{"formula": "low-density amorphous InGaZnO4 (4.75 g/cm³)", "case": "In atom (bonded to 5 O; 2.82 Å from the defect) at interstitial H (charge +1; as a hydroxyl; nearest metals Zn at 2.5 Å, Ga at 2.6 Å, Zn at 2.6 Å, In at 2.6 Å and In at 2.8 Å)", "xc": "DFT (r2SCAN)", "remark": "not checked against measurements; a learned potential made the glass; without the cell's charged background, about 0.2 eV higher per unit of positive charge; with the core hole its sign may differ", "initial-state ΔBE(In 1s) vs. the In mean in the defect-free film [eV]": 0.32, "initial-state In 1s core-level binding energy shift relative to the same atom in the defect-free structure [eV]": 0.25}